Simulation summary

## Hf2NbSi2 [P4/mbm], (310) surface
r²SCAN results
electron work function: 4.2 eV